HSE06 hybrid DFT gives Be on Ga's site next to interstitial F in wurtzite GaN (space group P63mc) (in its lowest form at each charge) (remark: not checked against measurements) a V_rel (q = -1, EF = VBM) of 4.4 Å^3, a ΔV_rel (q = -1, EF = EC) of -1.7 Å^3, a dE_f/dε_∥ ((001) biaxial strain, tension positive, charge state -1, EF = E_VBM) of 122 meV/%, a dE_f/dε for uniaxial stress ∥ [100] (ε > 0 in tension, q = -1, EF = E_VBM, min. over orientations) of 30 meV/% and a strain coefficient of the formation energy (tension positive) for uniaxial loading along [100] with free lateral relaxation, most positive over orientations, charge -1, Fermi level at EV of 47 meV/%. DD-r2SCAN predicts that an Al–Al defect pair (Al_Si–Al_Si) in α-quartz silica (in its lowest form at each charge) (remark: not checked against measurements) has a defect relaxation volume for q = 0 of 23.7 Å^3, a rate of change of formation energy with (001) in-plane biaxial tensile strain at charge 0 of -147 meV/%, a strain derivative of the defect formation energy for uniaxial stress along [100] (tensile strain positive), charge state 0, minimum over defect orientations of -90 meV/% and a maximum ∂E_form/∂ε over orientations, uniaxial tension along [100] with lateral relaxation, charge state 0 of -16 meV/%. DD-r2SCAN predicts that B on C's site next to Sc on Si's site in 4H-SiC (space group P63mc) (in its lowest form at each charge) (remark: not checked against measurements) has a V_rel (q = -1, EF = VBM) of 13.6 Å^3, a ΔV_rel (q = -1, EF = EC) of 13.1 Å^3, a dE_f/dε_∥ ((001) biaxial strain, tension positive, charge state -1, EF = E_VBM) of -343 meV/%, a dE_f/dε for uniaxial stress ∥ [100] (ε > 0 in tension, q = -1, EF = E_VBM, min. over orientations) of -188 meV/% and a strain coefficient of the formation energy (tension positive) for uniaxial loading along [100] with free lateral relaxation, most positive over orientations, charge -1, Fermi level at EV of -112 meV/%. r2SCAN meta-GGA predicts that a Ni interstitial in monoclinic hafnium oxide (in its lowest form at each charge) (remark: not checked against measurements) has a V_rel (q = +1, EF = VBM) of 6.4 Å^3 and a ΔV_rel (q = +1, EF = EC) of 7.3 Å^3. r2SCAN meta-GGA gives Hf on Al's site next to interstitial H in theta-Al2O3 (space group C2/m) (in its lowest form at each charge) (remark: not checked against measurements) a defect relaxation volume for q = 0 of 13.8 Å^3, a rate of change of formation energy with (001) in-plane biaxial tensile strain at charge 0 of -322 meV/% and a strain coefficient of the formation energy for uniaxial stress along [100], tension positive, charge state q = 0 of -101 meV/%.